Simulation summary

When pentanenitrile adsorbed on amorphous HfO2 with 6.7×10¹⁴ OH/cm² (1.19 nm² cell) is calculated with transition-state theory on ωB97M-V//r2SCAN+rVV10 (remark: not checked against measurements; one patch of a glass that a learned potential made), the molecular desorption activation energy from the local Arrhenius slope at 250 °C is 1.12 eV, the log10(k_des/s⁻¹) for molecular desorption at 150 °C is 4.4, the log10(k_des/s⁻¹) for molecular desorption at 250 °C is 7.0, the log10(k_des/s⁻¹) for molecular desorption at 350 °C is 8.7 and the log10(k_des/s⁻¹) for molecular desorption at 450 °C is 9.9.
We ran transition-state theory on rev-vdW-DF2//r2SCAN+rVV10 on 1-hexyne adsorbed on Mo (110), bare (1.12 nm² cell) (remark: this method missed its lab check on desorption) and found that its molecular desorption activation energy from the local Arrhenius slope at 250 °C is 4.25 eV, its log10(k_des/s⁻¹) for molecular desorption at 150 °C is -31.4, its log10(k_des/s⁻¹) for molecular desorption at 250 °C is -21.7, its log10(k_des/s⁻¹) for molecular desorption at 350 °C is -15.2 and its log10(k_des/s⁻¹) for molecular desorption at 450 °C is -10.5.
When WF6 adsorbed on model SiOCH: methylated a-SiO2, 2.8 Si-CH3 nm⁻², 1.4 OH nm⁻² (1.45 nm² cell) is calculated with transition-state theory on HSE06-D3(BJ)//r2SCAN+rVV10 (remark: not checked against measurements; one patch of a glass that a learned potential made; the slab may have a lower form), the molecular desorption activation energy from the local Arrhenius slope at 250 °C is 0.46 eV, the log10(k_des/s⁻¹) for molecular desorption at 150 °C is 10.1, the log10(k_des/s⁻¹) for molecular desorption at 250 °C is 11.2, the log10(k_des/s⁻¹) for molecular desorption at 350 °C is 11.9 and the log10(k_des/s⁻¹) for molecular desorption at 450 °C is 12.3.
When tricarbonyl(1,3-cyclohexadiene)ruthenium adsorbed on a full inhibitor layer of acetylacetone (enol) (bound by Hacac + NH2* → C5H7O2* + NH3; 3.4 per nm²), less one molecule per cell, on a-Si3N4 slab terminated by NH2 (4.3 nm⁻²) and NH (4.3 nm⁻²) (1.16 nm² cell) is calculated with transition-state theory on HSE06-D3(BJ)//r2SCAN+rVV10 (remark: not checked against measurements; one patch of a glass that a learned potential made; the slab has a lower form; with estimated vibrations), the molecular desorption activation energy from the local Arrhenius slope at 250 °C is 0.65 eV, the log10(k_des/s⁻¹) for molecular desorption at 150 °C is 10.3, the log10(k_des/s⁻¹) for molecular desorption at 250 °C is 11.8 and the log10(k_des/s⁻¹) for molecular desorption at 350 °C is 12.8.
We ran transition-state theory on optB88-vdW//r2SCAN+rVV10 on dicarbonyl(methylcyclopentadienyl)(nitrosyl)molybdenum adsorbed on bare TiN(100) (1.16 nm² cell) (remark: not checked against measurements) and found that its molecular desorption activation energy from the local Arrhenius slope at 250 °C is 2.54 eV, its log10(k_des/s⁻¹) for molecular desorption at 150 °C is -9.7, its log10(k_des/s⁻¹) for molecular desorption at 250 °C is -3.9, its log10(k_des/s⁻¹) for molecular desorption at 350 °C is 0.1 and its log10(k_des/s⁻¹) for molecular desorption at 450 °C is 2.8.
When TiCl4 adsorbed on amorphous Al2O3 with 7.2×10¹⁴ OH/cm² (1.11 nm² cell) is calculated with transition-state theory on ωB97M-V//r2SCAN+rVV10 (remark: not checked against measurements; one patch of a glass that a learned potential made; the slab has a lower form), the molecular desorption activation energy from the local Arrhenius slope at 250 °C is 1.60 eV, the log10(k_des/s⁻¹) for molecular desorption at 150 °C is -1.2, the log10(k_des/s⁻¹) for molecular desorption at 250 °C is 2.4, the log10(k_des/s⁻¹) for molecular desorption at 350 °C is 4.9 and the log10(k_des/s⁻¹) for molecular desorption at 450 °C is 6.6.
When tricarbonyl(trimethylenemethane)ruthenium adsorbed on amorphous Si2N2O with 1.7 NH2, 3.4 OH and 3.4 NH per nm² (1.18 nm² cell) is calculated with transition-state theory on HSE06-D3(BJ)//r2SCAN+rVV10 (remark: not checked against measurements; one patch of a glass that a learned potential made; the slab has a lower form), the molecular desorption activation energy from the local Arrhenius slope at 250 °C is 0.68 eV, the log10(k_des/s⁻¹) for molecular desorption at 150 °C is 9.1, the log10(k_des/s⁻¹) for molecular desorption at 250 °C is 10.7, the log10(k_des/s⁻¹) for molecular desorption at 350 °C is 11.7 and the log10(k_des/s⁻¹) for molecular desorption at 450 °C is 12.4.
We ran transition-state theory on r2SCAN+rVV10 on HfCl4 adsorbed on a full inhibitor layer of trichloro(propyl)silane (bound by Si(nPr)Cl3 → SiC3H7* + 3 Cl*; 1.3 per nm²), less one molecule per cell, on bare W(110) (1.48 nm² cell) (remark: not checked against measurements; with estimated vibrations) and found that its molecular desorption activation energy from the local Arrhenius slope at 250 °C is 3.01 eV, its log10 of the prefactor of molecular desorption in s⁻¹ at 250 °C is 18.3, its log10(k_des/s⁻¹) for molecular desorption at 150 °C is -17.6, its log10(k_des/s⁻¹) for molecular desorption at 250 °C is -10.7 and its log10(k_des/s⁻¹) for molecular desorption at 350 °C is -6.0.
We ran transition-state theory on HSE06-D3(BJ)//r2SCAN+rVV10 on SnCl4 adsorbed on bare Si(100) in the p(2×2) buckled-dimer reconstruction (1.18 nm² cell) (remark: not checked against measurements; a lower, reacted state exists) and found that its molecular desorption activation energy from the local Arrhenius slope at 250 °C is 0.51 eV, its log10(k_des/s⁻¹) for molecular desorption at 150 °C is 9.5, its log10(k_des/s⁻¹) for molecular desorption at 250 °C is 10.6, its log10(k_des/s⁻¹) for molecular desorption at 350 °C is 11.4 and its log10(k_des/s⁻¹) for molecular desorption at 450 °C is 12.0.
We ran transition-state theory on r2SCAN+rVV10 on (1-ethyl-1,4-cyclohexadiene)(ethylbenzene)ruthenium adsorbed on a full inhibitor layer of acetylacetone (enol) (bound by Hacac → C5H7O2* + ½ H2; 2.5 per nm²) on Ru (0001), bare (1.57 nm² cell) (remark: not checked against measurements; with estimated vibrations) and found that its molecular desorption activation energy from the local Arrhenius slope at 250 °C is 0.92 eV, its log10 of the prefactor of molecular desorption in s⁻¹ at 250 °C is 19.1, its log10(k_des/s⁻¹) for molecular desorption at 150 °C is 8.1, its log10(k_des/s⁻¹) for molecular desorption at 250 °C is 10.2 and its log10(k_des/s⁻¹) for molecular desorption at 350 °C is 11.6.
We ran transition-state theory on rev-vdW-DF2//r2SCAN+rVV10 on bis(ethylcyclopentadienyl)ruthenium adsorbed on a full inhibitor layer of butylphosphonic acid (bound by BuPO3H2 + OH* → PC4H10O3* + H2O; 1.4 per nm²), less one molecule per cell, on a-WO3 surface (4.1 OH nm⁻²) representing the native oxide of tungsten (1.46 nm² cell) (remark: not checked against measurements; one patch of a glass that a learned potential made; with estimated vibrations) and found that its molecular desorption activation energy from the local Arrhenius slope at 250 °C is 1.08 eV, its log10(k_des/s⁻¹) for molecular desorption at 150 °C is 5.4, its log10(k_des/s⁻¹) for molecular desorption at 250 °C is 7.9 and its log10(k_des/s⁻¹) for molecular desorption at 350 °C is 9.5.
We ran transition-state theory on HSE06-D3(BJ)//r2SCAN+rVV10 on tricarbonyl(trimethylenemethane)ruthenium adsorbed on a full inhibitor layer of butanethiol (bound by BuSH + OH* → C4H9S* + H2O; 3.0 per nm²) on hydroxylated monoclinic ZrO2(-111) facet bearing 4.5 bridging OH groups per square nanometer (1.33 nm² cell) (remark: not checked against measurements; with estimated vibrations) and found that its molecular desorption activation energy from the local Arrhenius slope at 250 °C is 0.79 eV, its log10(k_des/s⁻¹) for molecular desorption at 150 °C is 8.2, its log10(k_des/s⁻¹) for molecular desorption at 250 °C is 10.0 and its log10(k_des/s⁻¹) for molecular desorption at 350 °C is 11.2.
We ran transition-state theory on r2SCAN+rVV10 on bis(acetylacetonato)dioxomolybdenum adsorbed on AlN(0001), with NH2 on three in four of the top Al atoms and NH3 on the rest (1.00 nm² cell) (remark: not checked against measurements; crowded by its periodic images; the polar slab has an unscreened field) and found that its molecular desorption activation energy from the local Arrhenius slope at 250 °C is 0.93 eV, its log10 of the prefactor of molecular desorption in s⁻¹ at 250 °C is 19.1, its log10(k_des/s⁻¹) for molecular desorption at 150 °C is 8.0, its log10(k_des/s⁻¹) for molecular desorption at 250 °C is 10.2, its log10(k_des/s⁻¹) for molecular desorption at 350 °C is 11.6 and its log10(k_des/s⁻¹) for molecular desorption at 450 °C is 12.6.
We ran transition-state theory on rev-vdW-DF2//r2SCAN+rVV10 on trimethoxy(propyl)silane adsorbed on clean (001) surface of C54-type TiSi2 (1.57 nm² cell) (remark: not checked against measurements; a lower, reacted state exists; includes a rearrangement of the surface; the slab has a lower form) and found that its molecular desorption activation energy from the local Arrhenius slope at 250 °C is 1.93 eV, its log10(k_des/s⁻¹) for molecular desorption at 150 °C is -1.9, its log10(k_des/s⁻¹) for molecular desorption at 250 °C is 2.5, its log10(k_des/s⁻¹) for molecular desorption at 350 °C is 5.5 and its log10(k_des/s⁻¹) for molecular desorption at 450 °C is 7.6.